DFT results

Crystal; Space group; System; Theory; Remark; Result
tantalum hemicarbide (Ta2C); P-3m1, No. 164; lithium in an interstitial position; DFT (r2SCAN); -; "Bader charge on Li 0.74 e; μ(Li) 0 Bohr magnetons; trace of the relaxation volume tensor 9.0 Å^3; d_min(Li-Ta) 2.29 angstrom; d_min(Li-C) 2.43 angstrom"
tantalum (Ta); P42/mnm, No. 136; migration of the lithium interstitial; DFT (r2SCAN); -; "net Bader charge of the Li atom in the transition state 0.76 e; m_Li at the TS 0 Bohr magnetons; relaxation volume at the saddle point 11.8 Å^3; shortest Li-Ta interatomic distance at the saddle point 2.16 angstrom"
Nb4N3; I4/mmm, No. 139; migration of the lithium interstitial; DFT (r2SCAN); -; "Q_Bader(Li), lowest-energy state 0.72 e; μ(Li) in the lowest-energy state 0 Bohr magnetons; ground-state relaxation volume 7.1 Å^3; minimum Li-Nb distance in the ground state 2.26 angstrom"
iridium oxide (IrO2); P42/mnm, No. 136; migration of the lithium interstitial; DFT (r2SCAN); -; "net Bader charge of the Li atom in the transition state 0.88 e; m_Li at the TS 0 Bohr magnetons; relaxation volume at the saddle point 4.9 Å^3; shortest Li-O interatomic distance at the saddle point 1.77 angstrom"
interstitially incorporated Li in amorphous Mo2C; -; initial guess: largest voids, structure relaxed, mean across sites; DFT (r2SCAN); a learned potential made the glass; "Bader charge of Li at the transition state of the easiest hop 0.80 e; volume of the Bader basin of Li at the easiest hop's saddle 2.6 Å^3; local magnetic moment of Li at the transition state of the lowest-barrier jump 0 Bohr magnetons; d_min(Li–X), X = any atom, at the lowest-energy-barrier saddle point 1.97 angstrom"